First-principles data

crystal  symmetry  method  result
BaPd4Ge4  I4/m  r2SCAN meta-GGA  field gradient Vzz (Ba) 14.3 ×10²¹ V/m²; field gradient's asymmetry (Ba) 0.00; quadrupole coupling size (Ba) 81.7 MHz; highest NQR line (Ba) 40.8 MHz; field gradient Vzz (Pd) -4.12 ×10²¹ V/m²; field gradient's asymmetry (Pd) 0.37
Nb5Pd  Cmmm  r2SCAN meta-GGA  field gradient Vzz (Pd) 8.54 ×10²¹ V/m²; field gradient's asymmetry (Pd) 0.46; quadrupole coupling size (Pd) 136 MHz; highest NQR line (Pd) 39.4 MHz
Ag5O2(PO4)2  P-1  r2SCAN meta-GGA  field gradient Vzz (P) -1.99 ×10²¹ V/m²; field gradient's asymmetry (P) 0.89
YAgGa2Al2  P-3m1  r2SCAN meta-GGA  field gradient Vzz (Y) 0.32 ×10²¹ V/m²; field gradient's asymmetry (Y) 0.00; field gradient Vzz (Ag) -2.23 ×10²¹ V/m²; field gradient's asymmetry (Ag) 0.00; field gradient Vzz (Ga) 7.62 ×10²¹ V/m²; field gradient's asymmetry (Ga) 0.00
Y(HCO2)3  R3m  r2SCAN meta-GGA  field gradient Vzz (C) 4.53 ×10²¹ V/m²; field gradient's asymmetry (C) 0.66
BaSm2Te4  Pnma  r²SCAN+rVV10  field gradient Vzz (Ba) -0.69 ×10²¹ V/m²; field gradient's asymmetry (Ba) 0.25; quadrupole coupling size (Ba) 3.94 MHz; highest NQR line (Ba) 1.99 MHz
K2LiNpSe4  P2/m  r²SCAN+rVV10  field gradient Vzz (Li) -0.025 ×10²¹ V/m²; field gradient's asymmetry (Li) 0.73; quadrupole coupling size (Li) 0.024 MHz; highest NQR line (Li) 0.013 MHz
NbNi2B4  Immm  r2SCAN meta-GGA  field gradient Vzz (Nb) -4.86 ×10²¹ V/m²; field gradient's asymmetry (Nb) 0.30; quadrupole coupling size (Nb) 37.6 MHz; highest NQR line (Nb) 6.22 MHz; field gradient Vzz (Ni) -3.43 ×10²¹ V/m²; field gradient's asymmetry (Ni) 0.84
NdBO3  Pnma  r2SCAN meta-GGA  field gradient Vzz (B) 2.74 ×10²¹ V/m²; field gradient's asymmetry (B) 0.05; quadrupole coupling size (B) 2.69 MHz; highest NQR line (B) 1.34 MHz
CuFe3Cr8S16  R3m  r2SCAN meta-GGA  field gradient Vzz (Cu) 0.05 ×10²¹ V/m²; field gradient's asymmetry (Cu) 0.00; quadrupole coupling size (Cu) 0.278 MHz; highest NQR line (Cu) 0.139 MHz
KMgCrF6  P-31c  r²SCAN+U  field gradient Vzz (K) -1.98 ×10²¹ V/m²; field gradient's asymmetry (K) 0.00; quadrupole coupling size (K) 2.89 MHz; highest NQR line (K) 1.44 MHz; field gradient Vzz (Mg) 0.60 ×10²¹ V/m²; field gradient's asymmetry (Mg) 0.00
SrMgGaAl2  Imm2  r2SCAN meta-GGA  field gradient Vzz (Sr) 2.54 ×10²¹ V/m²; field gradient's asymmetry (Sr) 0.03; quadrupole coupling size (Sr) 18.7 MHz; highest NQR line (Sr) 3.12 MHz; field gradient Vzz (Mg) -1.08 ×10²¹ V/m²; field gradient's asymmetry (Mg) 0.23
CaCuZnGa2  I-4m2  r2SCAN meta-GGA  field gradient Vzz (Ga) 1.61 ×10²¹ V/m²; field gradient's asymmetry (Ga) 0.10; quadrupole coupling size (Ga) 6.66 MHz; highest NQR line (Ga) 3.33 MHz
Na2B2S7  C2/c  r2SCAN meta-GGA  field gradient Vzz (Na) -0.33 ×10²¹ V/m²; field gradient's asymmetry (Na) 0.38; quadrupole coupling size (Na) 0.826 MHz; highest NQR line (Na) 0.423 MHz; field gradient Vzz (B) -0.136 ×10²¹ V/m²; field gradient's asymmetry (B) 0.97
BaB2S4  R-3  r²SCAN+rVV10  field gradient Vzz (B) 2.47 ×10²¹ V/m²; field gradient's asymmetry (B) 0.28; quadrupole coupling size (B) 2.42 MHz; highest NQR line (B) 1.23 MHz
Y8Zn2S  C2/m  r2SCAN meta-GGA  field gradient Vzz (Zn) 3.43 ×10²¹ V/m²; field gradient's asymmetry (Zn) 0.63; quadrupole coupling size (Zn) 10.1 MHz; highest NQR line (Zn) 2.85 MHz; field gradient Vzz (S) 0.64 ×10²¹ V/m²; field gradient's asymmetry (S) 0.30
W2RhPt  Pmm2  r2SCAN meta-GGA  field gradient Vzz (Rh) 2.22 ×10²¹ V/m²; field gradient's asymmetry (Rh) 0.51
SrPdSi3  I4mm  r2SCAN meta-GGA  field gradient Vzz (Sr) 2.27 ×10²¹ V/m²; field gradient's asymmetry (Sr) 0.00; quadrupole coupling size (Sr) 16.8 MHz; highest NQR line (Sr) 2.79 MHz
C26H18Cl6FeN10S2  P-1  r²SCAN+rVV10  field gradient Vzz (Fe) -2.96 ×10²¹ V/m²; field gradient's asymmetry (Fe) 0.22; field gradient Vzz (S) 21.5 ×10²¹ V/m²; field gradient's asymmetry (S) 0.03; quadrupole coupling size (S) 36.0 MHz; highest NQR line (S) 18.0 MHz
Y2Ni4SnGe3  P-4m2  r2SCAN meta-GGA  field gradient Vzz (Y) 2.99 ×10²¹ V/m²; field gradient's asymmetry (Y) 0.28; field gradient Vzz (Sn) -15.0 ×10²¹ V/m²; field gradient's asymmetry (Sn) 0.00
ScZrGe2  Amm2  r2SCAN meta-GGA  field gradient Vzz (Sc) -0.28 ×10²¹ V/m²; field gradient's asymmetry (Sc) 0.63; quadrupole coupling size (Sc) 1.50 MHz; highest NQR line (Sc) 0.309 MHz; field gradient Vzz (Zr) 0.74 ×10²¹ V/m²; field gradient's asymmetry (Zr) 0.90
Ta4AuAlC2  P-6m2  r2SCAN meta-GGA  field gradient Vzz (Al) -4.44 ×10²¹ V/m²; field gradient's asymmetry (Al) 0.00; quadrupole coupling size (Al) 15.7 MHz; highest NQR line (Al) 4.72 MHz; field gradient Vzz (C) 0.11 ×10²¹ V/m²; field gradient's asymmetry (C) 0.00
Rb2KMnCl6  P21/c  r²SCAN+U+rVV10  field gradient Vzz (Rb) 1.77 ×10²¹ V/m²; field gradient's asymmetry (Rb) 0.50; quadrupole coupling size (Rb) 5.73 MHz; highest NQR line (Rb) 2.98 MHz; field gradient Vzz (K) -2.19 ×10²¹ V/m²; field gradient's asymmetry (K) 0.36
Ba2Au5Sb3  Ibam  r²SCAN+rVV10  field gradient Vzz (Ba) -1.50 ×10²¹ V/m²; field gradient's asymmetry (Ba) 0.35; quadrupole coupling size (Ba) 8.55 MHz; highest NQR line (Ba) 4.36 MHz